| Compound | Space group | System | Method | Result |
|---|---|---|---|---|
| 2H-SnS$_{2}$ | - | uniaxially strained by +0.8% along [11-20] | rev-vdW-DF2 | ΔE vs. the undeformed cell 0.455 meV per atom; applied uniaxial stress (σ > 0 for tension) 0.851 GPa |
| monoclinic Ag$_{2}$SiS$_{3}$ | Cc, no. 9 | uniaxially strained by -1% along [010] | MS0 | ΔE vs. the undeformed cell 0.463 meV per atom; applied uniaxial stress (σ > 0 for tension) -0.636 GPa |
| tetragonal K$_{3}$VO$_{4}$ | I-42m, no. 121 | +2% biaxial strain in (001), no Poisson relaxation | PET-OMat-S (machine-learned potential) | ΔE vs. the undeformed cell 3.495 meV per atom; mean in-plane stress σ$_{∥}$ (positive = tensile) 1.276 GPa |
| rhombohedral MgCaO$_{2}$ | R-3m, no. 166 | ε$_{biax}$ = -1.6% in the (0001) plane | PBEsol | ΔE vs. the undeformed cell 5.443 meV per atom; mean in-plane stress σ$_{∥}$ (positive = tensile) -4.895 GPa |
| γ-Si$_{3}$N$_{4}$ | Fd-3m, no. 227 | uniaxially strained by +1.6% along [001] | LDA | ΔE vs. the undeformed cell 2.718 meV per atom; applied uniaxial stress (σ > 0 for tension) 7.103 GPa |
| triclinic Mg$_{4}$Si$_{3}$GeN$_{8}$ | P1, no. 1 | uniaxially strained by +2.4% along [010] | r2SCAN | ΔE vs. the undeformed cell 4.873 meV per atom; applied uniaxial stress (σ > 0 for tension) 6.053 GPa |
| triclinic TlTeS | P1, no. 1 | ε$_{biax}$ = +2.25% in the (001) plane | r2SCAN+SOC | ΔE vs. the undeformed cell 1.977 meV per atom; mean in-plane stress σ$_{∥}$ (positive = tensile) 0.443 GPa |
| monoclinic InGeS$_{3}$ | C2/m, no. 12 | -3% biaxial strain in (001), no Poisson relaxation | rVV10 | ΔE vs. the undeformed cell 15.24 meV per atom; mean in-plane stress σ$_{∥}$ (positive = tensile) -3.731 GPa |
| monoclinic MgCd$_{2}$ZnSO$_{3}$ | Pm, no. 6 | uniaxially strained by +0.8% along [010] | SevenNet-0 (machine-learned potential) | ΔE vs. the undeformed cell 0.234 meV per atom; applied uniaxial stress (σ > 0 for tension) 0.566 GPa |
| HgSe | P3221 | -0.75% uniaxial strain along [1-100] | r2SCAN | ΔE vs. the undeformed cell 0.086 meV per atom; applied uniaxial stress (σ > 0 for tension) -0.139 GPa |
| HfZrS4 | P-3m1 | +2.25% biaxial strain in the (0001) plane, other dimensions held | r2SCAN+D3(BJ) | ΔE vs. the undeformed cell 11.70 meV per atom; mean in-plane stress σ$_{∥}$ (positive = tensile) 3.672 GPa |
| SnCdTe2 | P3m1 | +3% biaxial strain in the (0001) plane | rVV10 | ΔE vs. the undeformed cell 9.721 meV per atom; mean in-plane stress σ$_{∥}$ (positive = tensile) 1.331 GPa |
| tetragonal Cu$_{3}$AgCl$_{4}$ | I-42m, no. 121 | ε$_{biax}$ = -1.6% in the (001) plane | GFN1-xTB (tight binding) | ΔE vs. the undeformed cell 1.155 meV per atom; mean in-plane stress σ$_{∥}$ (positive = tensile) -0.510 GPa |
| chalcopyrite MgGeP$_{2}$ | - | ε$_{biax}$ = -2% in the (100) plane | SevenNet-0 (machine-learned potential) | ΔE vs. the undeformed cell 3.802 meV per atom; mean in-plane stress σ$_{∥}$ (positive = tensile) -1.346 GPa |
| open-framework Si (Si24) | - | uniaxially strained by -1.6% along [010] | SevenNet-l3i5 (machine-learned potential) | ΔE vs. the undeformed cell 2.151 meV per atom; applied uniaxial stress (σ > 0 for tension) -1.945 GPa |
| trigonal ordered Hf$_{0.5}$Ti$_{0.5}$S$_{2}$ | P-3m1, no. 164 | ε$_{biax}$ = +3.6% in the (0001) plane | PET-MAD-S 1.6+D3(BJ) (machine-learned potential) | ΔE vs. the undeformed cell 26.56 meV per atom; mean in-plane stress σ$_{∥}$ (positive = tensile) 5.364 GPa |
| monoclinic MgSbSe$_{2}$I | C2/m, no. 12 | +1.6% strain along [100], no Poisson relaxation | r2SCAN | ΔE vs. the undeformed cell 1.022 meV per atom; applied uniaxial stress (σ > 0 for tension) 0.702 GPa |
| trigonal MgZn$_{2}$SeTe$_{2}$ | P3m1, no. 156 | +3.6% strain along [0001], no Poisson relaxation | PET-OMAD-S (machine-learned potential) | ΔE vs. the undeformed cell 9.434 meV per atom; applied uniaxial stress (σ > 0 for tension) 2.979 GPa |
| 211 MAX phase V$_{2}$AlC | - | uniaxially strained by +3% along [1-100] | PET-MAD-S 1.6 (machine-learned potential) | ΔE vs. the undeformed cell 8.846 meV per atom; applied uniaxial stress (σ > 0 for tension) 7.780 GPa |
| trigonal Zr$_{2}$SnPtSe$_{8}$ | P3m1, no. 156 | ε$_{biax}$ = +2% in the (0001) plane | r2SCAN+D3(BJ) | ΔE vs. the undeformed cell 8.739 meV per atom; mean in-plane stress σ$_{∥}$ (positive = tensile) 2.759 GPa |
| monoclinic ordered CdS$_{0.75}$Te$_{0.25}$ | Cm, no. 8 | uniaxially strained by -0.5% along [100] | r2SCAN | ΔE vs. the undeformed cell 0.092 meV per atom; applied uniaxial stress (σ > 0 for tension) -0.214 GPa |
| barium hexafluorostannate | R3̄m | -2% [112̄0] uniaxial strain | r2SCAN | ΔE vs. the undeformed cell 1.449 meV per atom; applied uniaxial stress (σ > 0 for tension) -1.549 GPa |
| trigonal InGaSTe | P-3m1, no. 164 | -1.5% biaxial strain in (0001), no Poisson relaxation | LDA | ΔE vs. the undeformed cell 3.749 meV per atom; mean in-plane stress σ$_{∥}$ (positive = tensile) -1.553 GPa |
| tetradymite-type Sb$_{2}$SeTe$_{2}$ | R-3m, no. 166 | +4.5% [1-100]/[0001] shear strain | r2SCAN+rVV10 | ΔE vs. the undeformed cell 2.685 meV per atom; τ 0.525 GPa |